Simulation summary

Formula & Case & Functional & Remark & Energy of the heaped or upright form less the flat-lying form [eV] \\
\hline
Nb_5 on graphene & unreacted on the surface & PBEsol & the same calculation in r2SCAN+rVV10 missed its lab check & -1.57 \\
adsorbed Au 5-mer on clean rutile-type TiO$_2$(110) & unreacted on the surface & rev-vdW-DF2 & the same calculation in r2SCAN+rVV10 missed its lab check; depends on the slab's thickness & 0.14 \\
4-atom Pd cluster on bare CoSi$_2$(111), ending in a Si-Co-Si trilayer & unreacted on the surface & r2SCAN+rVV10 & this method missed its lab check & 3.46 \\
a 6-atom In cluster on bare Si(100), with buckled dimers (p(2×2)) & unreacted with the surface & HSE06+D3(BJ)//r2SCAN+rVV10 & the same calculation in r2SCAN+rVV10 missed its lab check; the flat form isn't level & 1.25 \\
Fe6 cluster adsorbed on clean RuO$_2$(110) & unreacted on the surface & r2SCAN+rVV10 & this method missed its lab check; rests on an intact structure that is metastable against reacting with the surface; the slab's magnetism may be an artefact & 0.87 \\
Fe6 cluster adsorbed on clean MgO(100) & unreacted on the surface & HSE06+D3(BJ)//r2SCAN+rVV10 & the same calculation in r2SCAN+rVV10 missed its lab check; the flat form isn't level & -0.66 \\
In4 adsorbed on single-layer 1T-SnS$_2$ & unreacted on the surface & HSE06+D3(BJ)//r2SCAN+rVV10 & the same calculation in r2SCAN+rVV10 missed its lab check; the program warned about an electronic state & 0.28 \\
Bi_5 on Mo(110)-(2×1)-O (0.5 ML, threefold hollow sites) & unreacted on the surface & r2SCAN+rVV10 & this method missed its lab check; a larger cell may hold a lower, longer shape; rests on an intact structure that is metastable against reacting with the surface; the flat form isn't level & 0.14 \\
5-atom Mg cluster on the clean buckled-dimer Ge(100)-p(2×2) surface & unreacted on the surface & rev-vdW-DF2 & the same calculation in r2SCAN+rVV10 missed its lab check; an atom lies within the surface; may include a change of the surface itself; a larger cell may hold a lower, longer shape; the flat form isn't level & 0.56 \\
Nb_2/β-Si$_3$N$_4$(10-10) with surface NH$_2$ and NH densities of 4.5 and 4.5 nm⁻², respectively & unreacted on the surface & HSE06+D3(BJ)//r2SCAN+rVV10 & the same calculation in r2SCAN+rVV10 missed its lab check; may include a change of the surface itself; rests on an intact structure that is metastable against reacting with the surface; the flat form isn't level & -0.19 \\
Sn4 cluster on defective freestanding 1L-MoS$_2$, with 1 of every 16 top-face S atoms missing & unreacted on the surface & PBEsol & the same calculation in r2SCAN+rVV10 missed its lab check; the flat form isn't level & 0.33 \\
a 2-atom Pt cluster on bare RuAl(110) & unreacted with the surface & RPBE & the same calculation in r2SCAN+rVV10 missed its lab check & 2.45 \\
SiO$_2$(101)-supported Co_4 (α-cristobalite phase, 2.4 –OSiMe3 and 2.4 –OH per nm² of surface) & unreacted on the surface & PBEsol & the same calculation in r2SCAN+rVV10 missed its lab check; may include a change of the surface itself; an atom lies within the surface; rests on an intact structure that is metastable against reacting with the surface; the flat form isn't level & -1.23 \\
Zn4 cluster on Cu(100) & unreacted on the surface & r2SCAN+rVV10 & this method missed its lab check; a larger cell may hold a lower, longer shape & 1.20 \\
a 4-atom Fe cluster on hydroxylated monoclinic HfO2(-111), with 2.3 terminal OH and 2.3 bridging OH per nm² & unreacted with the surface & rev-vdW-DF2 & the same calculation in r2SCAN+rVV10 missed its lab check & -0.43 \\
Re_2 cluster supported on a WS$_2$ monolayer & unreacted on the surface & r2SCAN+rVV10 & this method missed its lab check; rests on an intact structure that is metastable against reacting with the surface & -0.74 \\
Sb4 cluster on Ir(111) & unreacted on the surface & r2SCAN+rVV10 & this method missed its lab check & 3.33 \\
Re2 cluster adsorbed on clean AlN(10-10) & unreacted on the surface & HSE06+D3(BJ)//r2SCAN+rVV10 & the same calculation in r2SCAN+rVV10 missed its lab check & 1.42 \\
a 3-atom Fe cluster on monolayer h-BN & unreacted with the surface & rev-vdW-DF2 & the same calculation in r2SCAN+rVV10 missed its lab check & 0.17 \\
a 4-atom Mn cluster on bare C54-TiSi2(001) & unreacted with the surface & RPBE & the same calculation in r2SCAN+rVV10 missed its lab check; rests on an intact structure that is metastable against reacting with the surface; its magnetic state differs between methods; the thin slab distorts; the surface is metastable, as it has a lower form & 0.95 \\
Fe5 cluster adsorbed on clean TaC(100) & unreacted on the surface & RPBE & the same calculation in r2SCAN+rVV10 missed its lab check; its magnetic state differs between methods & -0.25 \\
a 4-atom Mn cluster on monolayer MoTe2 & unreacted with the surface & r2SCAN+rVV10 & this method missed its lab check; rests on an intact structure that is metastable against reacting with the surface & -0.05 \\
Al_4 on F-terminated TiN(111), F filling every site of the next N layer & unreacted on the surface & RPBE & the same calculation in r2SCAN+rVV10 missed its lab check; rests on an intact structure that is metastable against reacting with the surface; an idealized termination & -0.06 \\
supported Al_6 cluster on θ-TaN(0001) terminated by a complete NH layer at the next N positions & unreacted on the surface & PBEsol & the same calculation in r2SCAN+rVV10 missed its lab check; rests on an intact structure that is metastable against reacting with the surface; the flat form may be barely stable, or a saddle; an idealized termination & -2.88 \\